formula & case & functional & remark & result \\
\hline
tetragonal HfO2 (P42/nmc) in which aluminum takes 6.25% of the metal sites by successively filling neighboring metal planes normal to the polar phase's c axis and is compensated by vacancies at 1.56% of the oxygen positions & stress-free, Hf30Al2O63 cell & r²SCAN+rVV10 & this method missed its lab check; the tetragonal cell is distorted, and is tetragonal only on average & mean static relative permittivity at constant strain 26.5; smallest principal static relative permittivity, strain-clamped 19.0; intermediate principal static dielectric constant (strain-clamped) 29.8; ε_max^S (static, largest principal value) 30.8 \\
monoclinic (P21/c) Hf0.5Zr0.5O2 with Gd on 6.25% of the cation sites and compensating vacancies on 1.56% of the O sites & clamped to the polar phase's (001) plane at +1% biaxial strain, in its own lowest orientation, one quasi-random Hf15Zr15Gd2O63 cell & r²SCAN+rVV10 & not checked against measurements & mean static relative permittivity at constant strain 18.8; clamped static out-of-plane κ for the long axis along the film normal and the 2-fold axis in the film plane 15.9; mean high-frequency relative permittivity 4.68; smallest principal static relative permittivity, strain-clamped 15.6; intermediate principal static dielectric constant (strain-clamped) 20.2; ε_max^S (static, largest principal value) 20.7 \\
polar orthorhombic (Pca21) Hf0.5Zr0.5O2 with Ba on 3.12% of the cation sites and compensating vacancies on 1.56% of the O sites & (111) film at +2% biaxial strain, one quasi-random Zr16Hf15BaO63 cell & DFT-PBEsol & not checked against measurements & mean static relative permittivity at constant strain 27.2; εzz^S (static, z along the film normal) 25.3; mean high-frequency relative permittivity 5.29; ε11^S (static, a = long axis) 23.3; static dielectric tensor component ε22 at constant strain 29.3; ε33^S (static, polar axis c) 29.0 \\
polar orthorhombic Hf0.5Zr0.5O2 with Ce substituting for 6.25% of the cations & (001) film at +3% biaxial strain, one quasi-random Hf15Zr15Ce2O64 cell & DFT-PBEsol & not checked against measurements & mean static relative permittivity at constant strain 30.3; εzz^S (static, z along the film normal) 30.5; mean high-frequency relative permittivity 5.49; ε11^S (static, a = long axis) 24.0; static dielectric tensor component ε22 at constant strain 36.4; ε33^S (static, polar axis c) 30.5 \\
polar orthorhombic (Pca21) HfO2 with Sm on 12.5% of the cation sites and compensating vacancies on 3.12% of the O sites & stress-free, one quasi-random Hf28Sm4O62 cell & DFT-HSE06 & - & mean static relative permittivity at constant strain 22.0; ε11^S (static, a = long axis) 19.2; static dielectric tensor component ε22 at constant strain 22.5; ε33^S (static, polar axis c) 24.4 \\
Pca2₁ Hf0.5Zr0.5O2 with 3.12% Al on cation sites and 1.56% F on anion sites & stress-free, one quasi-random Zr16Hf15AlO63F cell & DFT-r2SCAN & - & mean static relative permittivity at constant strain 23.5; ε11^S (static, a = long axis) 20.0; static dielectric tensor component ε22 at constant strain 25.5; ε33^S (static, polar axis c) 25.1 \\
Ba-doped polar orthorhombic ZrO2 (Pca2₁) with Ba on 3.12% of cation sites and charge-compensating vacancies on 1.56% of O sites & (001) film at -1% biaxial strain, one quasi-random Zr31BaO63 cell & r²SCAN+rVV10 & not checked against measurements & mean static relative permittivity at constant strain 24.4; εzz^S (static, z along the film normal) 27.1; mean high-frequency relative permittivity 5.03; ε11^S (static, a = long axis) 21.1; static dielectric tensor component ε22 at constant strain 24.9; ε33^S (static, polar axis c) 27.1 \\
t-phase HfO2 (P42/nmc) with 12.5% Y (cation-site basis) and 3.12% compensating O vacancies (O-site basis) & clamped to the polar phase's (111) plane at 0% biaxial strain, in its own lowest orientation, one quasi-random Hf28Y4O62 cell & DFT-PBEsol & the same calculation in r2SCAN+rVV10 missed its lab check; the tetragonal cell is distorted, and is tetragonal only on average & mean static relative permittivity at constant strain 32.7; clamped out-of-plane static dielectric constant, with the fourfold axis tilted about 55° from the normal 28.1; smallest principal static relative permittivity, strain-clamped 27.8; intermediate principal static dielectric constant (strain-clamped) 30.2; ε_max^S (static, largest principal value) 40.1 \\
polar orthorhombic (Pca21) Hf0.5Zr0.5O2 with Ge on 6.25% of the cation sites & (001) film at -3% biaxial strain, one quasi-random Hf15Zr15Ge2O64 cell & DFT-r2SCAN & not checked against measurements & mean static relative permittivity at constant strain 21.2; εzz^S (static, z along the film normal) 23.4; mean high-frequency relative permittivity 4.87; ε11^S (static, a = long axis) 18.9; static dielectric tensor component ε22 at constant strain 21.4; ε33^S (static, polar axis c) 23.4 \\
cation-codoped polar orthorhombic ZrO2 containing Y (12.5% of cation sites) and Mo (6.25% of cation sites) & stress-free, one quasi-random Zr26Y4Mo2O64 cell & r²SCAN+rVV10 & - & mean static relative permittivity at constant strain 26.6; ε11^S (static, a = long axis) 21.3; static dielectric tensor component ε22 at constant strain 29.0; ε33^S (static, polar axis c) 29.7 \\
t-phase Hf0.5Zr0.5O2 (P42/nmc) with 12.5% La (cation-site basis) and 3.12% compensating O vacancies (O-site basis) & clamped to the polar phase's (111) plane at -2% biaxial strain, in its own lowest orientation, one quasi-random Hf14Zr14La4O62 cell & r²SCAN+rVV10 & this method missed its lab check; the tetragonal cell is distorted, and is tetragonal only on average & mean static relative permittivity at constant strain 30.5; clamped out-of-plane static dielectric constant, with the fourfold axis tilted about 55° from the normal 38.0; smallest principal static relative permittivity, strain-clamped 24.1; intermediate principal static dielectric constant (strain-clamped) 27.5; ε_max^S (static, largest principal value) 39.9 \\
monoclinic P21/c ZrO2 with 6.25% cation-site Sb doping and 1.56% of O sites vacant for charge compensation & stress-free, one quasi-random Zr30Sb2O63 cell & DFT-r2SCAN & - & mean static relative permittivity at constant strain 21.1; smallest principal static relative permittivity, strain-clamped 18.1; intermediate principal static dielectric constant (strain-clamped) 22.1; ε_max^S (static, largest principal value) 23.1 \\
HfO2:Zr (75 cat%) in the monoclinic P21/c phase & stress-free, one quasi-random Zr24Hf8O64 cell & DFT-r2SCAN & - & mean static relative permittivity at constant strain 19.5; smallest principal static relative permittivity, strain-clamped 16.0; intermediate principal static dielectric constant (strain-clamped) 20.3; ε_max^S (static, largest principal value) 22.1 \\
tetragonal (P42/nmc) ZrO2 with uncompensated O vacancies on 1.56% of the O sites & stress-free, Zr32O63 cell & DFT-PBEsol & the same calculation in r2SCAN+rVV10 missed its lab check & mean static relative permittivity at constant strain 52.2; smallest principal static relative permittivity, strain-clamped 19.8; intermediate principal static dielectric constant (strain-clamped) 67.3; ε_max^S (static, largest principal value) 69.4 \\
polar orthorhombic ZrO2 with Ce substituting for 6.25% of the cations & (111) film at +2% biaxial strain, one quasi-random Zr30Ce2O64 cell & DFT-PBEsol & not checked against measurements & mean static relative permittivity at constant strain 30.9; εzz^S (static, z along the film normal) 29.8; mean high-frequency relative permittivity 5.66; ε11^S (static, a = long axis) 24.9; static dielectric tensor component ε22 at constant strain 33.5; ε33^S (static, polar axis c) 34.3 \\
monoclinic (P21/c) ZrO2 with La on 6.25% of the cation sites, Si on 3.12% of the cation sites and compensating vacancies on 1.56% of the O sites & stress-free, one quasi-random Zr29La2SiO63 cell & DFT (LDA) & - & mean static relative permittivity at constant strain 20.3; smallest principal static relative permittivity, strain-clamped 17.1; intermediate principal static dielectric constant (strain-clamped) 20.6; ε_max^S (static, largest principal value) 23.2 \\
Hf0.75Zr0.25O2 (monoclinic, P21/c) & stress-free, one quasi-random Hf24Zr8O64 cell & r²SCAN+rVV10 & - & mean static relative permittivity at constant strain 17.9; smallest principal static relative permittivity, strain-clamped 14.6; intermediate principal static dielectric constant (strain-clamped) 18.6; ε_max^S (static, largest principal value) 20.4 \\
La/V co-doped tetragonal ZrO2 (P42/nmc) with 6.25% La and 6.25% V on the cation sites & stress-free, one quasi-random Zr28La2V2O64 cell & DFT (LDA) & the same calculation in r2SCAN+rVV10 missed its lab check & mean static relative permittivity at constant strain 35.7; smallest principal static relative permittivity, strain-clamped 28.9; intermediate principal static dielectric constant (strain-clamped) 32.1; ε_max^S (static, largest principal value) 46.0 \\
perovskite-phase SrTiO3 with Ba occupying 1 of the Sr sites in 8 formula units & stress-free, space group P1, pseudocubic axes a ≤ b ≤ c, single domain at 0 K and fixed strain & DFT (LDA) & the same calculation in r2SCAN+rVV10 missed its lab check; a very soft mode makes the permittivity uncertain along one axis; functionals disagree over twofold along one direction; functionals disagree on how polar it is; the cell is polar, so this may be a frozen ferroelectric's response; omits the quantum motion that keeps real SrTiO3 non-polar & average static dielectric constant 1240; static dielectric constant along a 1310; static εr along b 1140; static dielectric tensor component εcc 1260 \\
La-doped polar orthorhombic ZrO2 (Pca2₁) with La on 6.25% of cation sites and charge-compensating vacancies on 1.56% of O sites & (001) film at -2% biaxial strain, one quasi-random Zr30La2O63 cell & DFT-PBEsol & not checked against measurements & mean static relative permittivity at constant strain 26.4; εzz^S (static, z along the film normal) 30.4; mean high-frequency relative permittivity 5.48; ε11^S (static, a = long axis) 22.0; static dielectric tensor component ε22 at constant strain 26.7; ε33^S (static, polar axis c) 30.4 \\
(111)-oriented rock-salt SrO/BaO superlattice & 1 and 1 cation planes in turn, stress-free, space group R-3m, pseudocubic axes a ≤ b ≤ c, single domain at 0 K and fixed strain & DFT (LDA) & not checked against measurements & average static dielectric constant 33.7; out-of-plane static dielectric constant 32.5; static dielectric constant along a 33.7; static εr along b 33.7; static dielectric tensor component εcc 33.7 \\
tetragonal (P42/nmc) ZrO2 with La on 3.12% of the cation sites and Cl on 1.56% of the anion sites & stress-free, one quasi-random Zr31LaO63Cl cell & DFT (LDA) & the same calculation in r2SCAN+rVV10 missed its lab check; the tetragonal cell is distorted, and is tetragonal only on average; functionals disagree widely & mean static relative permittivity at constant strain 42.7; smallest principal static relative permittivity, strain-clamped 23.0; intermediate principal static dielectric constant (strain-clamped) 42.4; ε_max^S (static, largest principal value) 62.7 \\
monoclinic (P21/c) Hf0.5Zr0.5O2 with La on 6.25% and Ti on 3.12% of cation sites and compensating vacancies on 1.56% of O sites & stress-free, one quasi-random Zr15Hf14La2TiO63 cell & DFT (LDA) & - & mean static relative permittivity at constant strain 19.3; smallest principal static relative permittivity, strain-clamped 16.4; intermediate principal static dielectric constant (strain-clamped) 19.8; ε_max^S (static, largest principal value) 21.8 \\
t-phase Hf0.75Zr0.25O2 (P42/nmc) with 6.25% La (cation-site basis) and 1.56% compensating O vacancies (O-site basis) & stress-free, one quasi-random Hf23Zr7La2O63 cell & DFT (LDA) & the same calculation in r2SCAN+rVV10 missed its lab check; the tetragonal cell is distorted, and is tetragonal only on average; the cell is held, and may deform if free; linear only in small fields & mean static relative permittivity at constant strain 33.5; smallest principal static relative permittivity, strain-clamped 24.6; intermediate principal static dielectric constant (strain-clamped) 32.2; ε_max^S (static, largest principal value) 43.6 \\
polar orthorhombic (Pca21) ZrO2 with N on 6.25% of the anion sites and compensating vacancies on 3.12% of the O sites & stress-free, Zr32O58N4 cell & DFT-r2SCAN & the polar phase is strongly distorted; a more distorted form of the stress-free polar phase is lower & mean static relative permittivity at constant strain 28.4; ε11^S (static, a = long axis) 22.6; static dielectric tensor component ε22 at constant strain 30.8; ε33^S (static, polar axis c) 31.7 \\
polar orthorhombic (Pca21) Hf0.5Zr0.5O2 with Sc on 6.25% of the cation sites, compensating vacancies on 1.56% of the O sites and uncompensated vacancies on 3.12% of the O sites & stress-free, one quasi-random Hf15Zr15Sc2O61 cell & r²SCAN+rVV10 & not checked against measurements & mean static relative permittivity at constant strain 23.1; mean high-frequency relative permittivity 5.25; ε11^S (static, a = long axis) 20.0; static dielectric tensor component ε22 at constant strain 24.1; ε33^S (static, polar axis c) 25.1 \\
tetragonal P42/nmc ZrO2 with Ti substituting 6.25% of the cations & clamped to the polar phase's (001) plane at -1% biaxial strain, in its own lowest orientation, one quasi-random Zr30Ti2O64 cell & DFT-r2SCAN & the same calculation in r2SCAN+rVV10 missed its lab check & mean static relative permittivity at constant strain 51.3; strain-clamped static relative permittivity normal to the film, fourfold axis perpendicular to the film normal 73.7; smallest principal static relative permittivity, strain-clamped 18.4; intermediate principal static dielectric constant (strain-clamped) 54.2; ε_max^S (static, largest principal value) 81.4 \\
polar orthorhombic HfO2 with Ce substituting for 12.5% of the cations & (001) film at 0% biaxial strain, one quasi-random Hf28Ce4O64 cell & DFT (LDA) & not checked against measurements & mean static relative permittivity at constant strain 23.8; εzz^S (static, z along the film normal) 24.7; mean high-frequency relative permittivity 5.52; ε11^S (static, a = long axis) 21.1; static dielectric tensor component ε22 at constant strain 25.6; ε33^S (static, polar axis c) 24.7 \\
ZrO2 in the polar orthorhombic Pca2_1 structure with Y replacing 6.25% and Ti replacing 3.12% of the cations, charge-balanced by vacancies on 1.56% of the O sites & stress-free, one quasi-random Zr29Y2TiO63 cell & DFT (LDA) & - & mean static relative permittivity at constant strain 26.1; ε11^S (static, a = long axis) 21.6; static dielectric tensor component ε22 at constant strain 26.8; ε33^S (static, polar axis c) 29.9 \\
rutile-structured TiO2 with 2 aluminum substituted for titanium and 1 missing oxygen atom per 16 formula units & lowest arrangement found, (101) film at -1% biaxial strain, space group P1, the ideal rutile cell's axes, single domain at 0 K and fixed strain & DFT (LDA) & the same calculation in r2SCAN+rVV10 missed its lab check; the rutile cell can't hold a distortion that may lower it; functionals disagree over twofold along one direction; for one orientation of the dopants; the cell is polar, so this may be a frozen ferroelectric's response; undoped rutile TiO2 comes out much too soft & average static dielectric constant 139; out-of-plane static dielectric constant 233; static dielectric constant along a 72.0; static εr along b 69.6; static dielectric tensor component εcc 275 \\
perovskite-phase SrTiO3 with Ba occupying 3 of the Sr sites in 4 formula units & lowest arrangement found, (001) film at -1% biaxial strain, space group Pm, pseudocubic axes a ≤ b, single domain at 0 K and fixed strain & r²SCAN+rVV10 with PBEsol's Born charges and ε∞ & this method missed its lab check; functionals give different space groups; for one orientation of the dopants; the cell is polar, so this may be a frozen ferroelectric's response; omits the quantum motion that keeps real SrTiO3 non-polar & average static dielectric constant 224; out-of-plane static dielectric constant 34.9; static dielectric constant along a 319; static εr along b 319; static dielectric tensor component εcc 34.8 \\
monoclinic P21/c HfO2 with 6.25% cation-site Sc doping and 1.56% of O sites vacant for charge compensation & clamped to the polar phase's (001) plane at +2% biaxial strain, in its own lowest orientation, one quasi-random Hf30Sc2O63 cell & DFT-PBEsol & not checked against measurements & mean static relative permittivity at constant strain 18.0; static relative permittivity perpendicular to the film, strain fixed, long and twofold axes in-plane 20.3; mean high-frequency relative permittivity 4.90; smallest principal static relative permittivity, strain-clamped 15.3; intermediate principal static dielectric constant (strain-clamped) 18.2; ε_max^S (static, largest principal value) 20.4 \\